Simulation summary

a coherent, periodic (111) multilayer of perovskite-phase SrTiO₃ and LaScO₃ (2 and 2 cation planes in turn, stress-free, space group P1, pseudocubic axes a ≤ b ≤ c) was studied in PBEsol on r2SCAN+rVV10 geometries (remark: not checked against measurements), where its mean Born effective charge of Sr along a equals 2.50 e, its mean Born effective charge of Sr along b equals 2.56 e, its mean Born effective charge of Sr along c equals 2.60 e, its mean Born effective charge of La along a equals 4.07 e, its mean Born effective charge of La along b equals 4.30 e and its mean Born effective charge of La along c equals 4.24 e.

Within PBEsol on r2SCAN+rVV10 geometries, SrHfO₃ perovskite ((001) film at -2% biaxial strain, space group P21/m, pseudocubic axes a ≤ b) (remark: not checked against measurements) is found to have a mean Born effective charge of Sr along a of 2.44 e, a mean Born effective charge of Sr along b of 2.48 e, a mean Born effective charge of Sr along c of 2.62 e, a mean Born effective charge of Hf along a of 5.78 e, a mean Born effective charge of Hf along b of 5.76 e and a mean Born effective charge of Hf along c of 5.61 e.

Al-substituted SrTiO₃ perovskite (2 Al replacing Ti, 1 O vacancy, 4-f.u. cell) (lowest arrangement found, stress-free, space group P4/mmm, pseudocubic axes a ≤ b ≤ c) was studied in PBEsol on r2SCAN+rVV10 geometries (remark: not checked against measurements), where its mean Born effective charge of Sr along a equals 2.43 e, its mean Born effective charge of Sr along b equals 2.43 e, its mean Born effective charge of Sr along c equals 2.71 e, its mean Born effective charge of Al along a equals 4.02 e, its mean Born effective charge of Al along b equals 4.02 e and its mean Born effective charge of Al along c equals 2.15 e.

a coherent, periodic (110) multilayer of perovskite-phase SrTiO₃ and LaAlO₃ (3 and 1 cation planes in turn, stress-free, space group Pmma, pseudocubic axes a ≤ b) was studied in PBEsol on r2SCAN+rVV10 geometries (remark: not checked against measurements), where its mean Born effective charge of Sr along a equals 2.58 e, its mean Born effective charge of Sr along b equals 2.58 e, its mean Born effective charge of Sr along c equals 2.54 e, its mean Born effective charge of La along a equals 4.35 e, its mean Born effective charge of La along b equals 4.35 e and its mean Born effective charge of La along c equals 4.29 e.